Within a collision-limit estimate on ωB97M(2)//PBE0-D3(BJ), the gas-phase reaction Zn(iPr-amd)2 → Zn(iPr-amd) + iPr-amd (iPr-amd: N,N'-diisopropylacetamidinato) (remark: not checked against measurements) is found to have a log10 of an upper bound on the high-pressure rate constant in s⁻¹ at 200 °C of -21.2, a log10 of an upper bound on the high-pressure rate constant in s⁻¹ at 300 °C of -13.7 and a log10 of an upper bound on the high-pressure rate constant in s⁻¹ at 400 °C of -8.4.
the gas-phase reaction RhCl(cod) → Rh(cod) + Cl (cod: 1,5-cyclooctadiene) was studied in a collision-limit estimate on ωB97M-V//PBE0-D3(BJ) (remark: not checked against measurements), where its log10 of an upper bound on the high-pressure rate constant in s⁻¹ at 200 °C equals -26.7, its log10 of an upper bound on the high-pressure rate constant in s⁻¹ at 300 °C equals -19.1 and its log10 of an upper bound on the high-pressure rate constant in s⁻¹ at 400 °C equals -13.7.
Within a collision-limit estimate on r2SCAN-D4//PBE0-D3(BJ), the gas-phase reaction Ni(C2H4)(CO)3 → Ni(CO)3 + C2H4 (remark: not checked against measurements) is found to have a log10 of an upper bound on the high-pressure rate constant in s⁻¹ at 200 °C of 8.0, a log10 of an upper bound on the high-pressure rate constant in s⁻¹ at 300 °C of 9.7 and a log10 of an upper bound on the high-pressure rate constant in s⁻¹ at 400 °C of 10.8.
the gas-phase reaction SiF3(NMe2) → SiF3 + NMe2 was studied in a collision-limit estimate on CCSD(T)//PBE0-D3(BJ) (remark: not checked against measurements), where its log10 of an upper bound on the high-pressure rate constant in s⁻¹ at 200 °C equals -29.9, its log10 of an upper bound on the high-pressure rate constant in s⁻¹ at 300 °C equals -21.3 and its log10 of an upper bound on the high-pressure rate constant in s⁻¹ at 400 °C equals -15.3.